Q: What does DFT (PBEsol) give for Rb3Cr3Te5S [Cm] (remark: doubtful: two programs disagree under PBEsol)?
A: The harmonic average of the effective mass of holes over crystal directions is 1.869 m_0.

Q: What does TASK give for ordered Mg0.4Hg0.6S0.8Se0.2 [R3m]?
A: The harmonic average of the effective mass of holes over crystal directions is 0.408 m_0.

Task: estimate the optPBE-vdW result for B2Sc3N5 [R3m].
Answer: harmonic average of the effective mass of holes over crystal directions 6.439 m_0

Task: estimate the DFT-LDA result for CsNa2TlCl4 [P2/m].
Answer: harmonic average of the effective mass of holes over crystal directions 1.162 m_0

Task: estimate the r2SCAN+D3(BJ) result for GeSeSO8 [Cm] (remark: doubtful).
Answer: harmonic average of the effective mass of holes over crystal directions 3.710 m_0

Task: estimate the AM05 result for NaBi2TaO6 [R3] (remark: doubtful).
Answer: harmonic average of the effective mass of holes over crystal directions 2.628 m_0

Task: estimate the PBEsol+SOC result for La2PdZnO6 [R-3].
Answer: harmonic average of the effective mass of holes over crystal directions 2.324 m_0

Q: What does mBEEF give for AuIn4AlTe8 [P-42m] (remark: doubtful)?
A: The harmonic average of the effective mass of holes over crystal directions is 0.804 m_0.

Q: What does HSE06 hybrid DFT give for NaYRuH6 [F-43m] (remark: doubtful)?
A: The harmonic average of the effective mass of holes over crystal directions is 6.416 m_0.

Q: What does r2SCAN meta-GGA give for Ag2SnS2Te [Cmc21]?
A: The harmonic average of the effective mass of holes over crystal directions is 0.229 m_0 and the highest zone-center phonon frequency of the computed cell is 349.9 1/cm.

Q: What does WC give for TlPbTeCl [R3m]?
A: The harmonic average of the effective mass of holes over crystal directions is 0.449 m_0.

Task: estimate the r2SCAN meta-GGA result for ordered Na0.5Li0.5MgI3 [Cm] (remark: doubtful).
Answer: harmonic average of the effective mass of holes over crystal directions 2.422 m_0

Task: estimate the r2SCAN+SOC result for LiMgRhH6 [F-43m].
Answer: harmonic average of the effective mass of holes over crystal directions 0.635 m_0

Q: What does mBEEF give for KRbTiF4Cl2 [Cm] (remark: doubtful)?
A: The harmonic average of the effective mass of holes over crystal directions is 6.053 m_0.

Task: estimate the DFT (PBEsol) result for BaZrAsPO8 [Cm] (remark: doubtful).
Answer: harmonic average of the effective mass of holes over crystal directions 4.275 m_0

Q: What does rVV10 give for ordered Ga0.2Al0.8As0.6Sb0.4 [R3m]?
A: The harmonic average of the effective mass of holes over crystal directions is 0.148 m_0.

Task: estimate the DFT-LDA result for SrHOI [P63mc].
Answer: harmonic average of the effective mass of holes over crystal directions 0.822 m_0

Task: estimate the DFT-LDA result for rubidium pentafluoroantimonate(III) (Rb2SbF5) [Cmcm] (remark: doubtful).
Answer: harmonic average of the effective mass of holes over crystal directions 7.406 m_0

Task: estimate the r2SCAN meta-GGA result for HgAlSBr [P3m1].
Answer: harmonic average of the effective mass of holes over crystal directions 0.678 m_0

Task: estimate the BEEF-vdW result for ordered Ag2ZnSn0.5Ge0.5S4 [P1].
Answer: harmonic average of the effective mass of holes over crystal directions 0.426 m_0 and mixing enthalpy with respect to Pc Ag2ZnSnS4 and Pc Ag2ZnGeS4 2.141 meV/atom

Task: estimate the LMBJ result for Sr7MgSi4 [P-43m].
Answer: harmonic average of the effective mass of holes over crystal directions 0.850 m_0

Q: What does DFT (PBEsol) give for In3Ga2AlP6 [C222]?
A: The harmonic average of the effective mass of holes over crystal directions is 0.194 m_0, the Voigt–Reuss–Hill shear modulus is 39.50 GPa, the Hill-averaged Young's modulus is 100.9 GPa, the Poisson's ratio (Voigt–Reuss–Hill average) is 0.277 and the calculated Vickers hardness (empirical relation) is 5.964 GPa.

Task: estimate the TASK result for GaB2NP2 [P3m1].
Answer: harmonic average of the effective mass of holes over crystal directions 0.330 m_0

Q: What does SCAN+rVV10 give for ordered BaAgBiSe0.5S2.5 [Pm] (remark: doubtful)?
A: The harmonic average of the effective mass of holes over crystal directions is 1.647 m_0.

Q: What does DFT (PBEsol) give for RbKTe [P4/nmm] (remark: doubtful)?
A: The harmonic average of the effective mass of holes over crystal directions is 1.267 m_0.

Q: What does r2SCAN meta-GGA give for Ga4SiGeS2 [I-4] (remark: doubtful)?
A: The harmonic average of the effective mass of holes over crystal directions is 0.384 m_0.

Task: estimate the mTASK result for ScIn3GaN5 [R3m].
Answer: harmonic average of the effective mass of holes over crystal directions 0.543 m_0

Task: estimate the DFT (PBEsol) result for KSbS [P21/m].
Answer: harmonic average of the effective mass of holes over crystal directions 0.477 m_0, Voigt–Reuss–Hill shear modulus 4.63 GPa, Hill-averaged Young's modulus 12.66 GPa, Poisson's ratio (Voigt–Reuss–Hill average) 0.366 and longitudinal sound speed in the polycrystalline material 2.659 km s⁻¹

Task: estimate the TASK result for Rb2NaRhI2Br4 [C2/m] (remark: doubtful).
Answer: harmonic average of the effective mass of holes over crystal directions 3.584 m_0

Task: estimate the DFT (PBEsol) result for CsAgS [P63/mmc].
Answer: harmonic average of the effective mass of holes over crystal directions 0.181 m_0, Voigt–Reuss–Hill shear modulus 19.53 GPa, Hill-averaged Young's modulus 49.75 GPa, elastic tensor component C11 80.98 GPa and elastic tensor component C12 36.92 GPa

Q: What does TASK give for Rb2CdSnCl6 [R-3]?
A: The harmonic average of the effective mass of holes over crystal directions is 0.809 m_0.

Task: estimate the DFT (PBEsol) result for Li3AlP2 [Ibam].
Answer: harmonic average of the effective mass of holes over crystal directions 0.437 m_0, Voigt–Reuss–Hill shear modulus 23.56 GPa, Hill-averaged Young's modulus 59.60 GPa, Poisson's ratio (Voigt–Reuss–Hill average) 0.265 and longitudinal sound speed in the polycrystalline material 6.221 km s⁻¹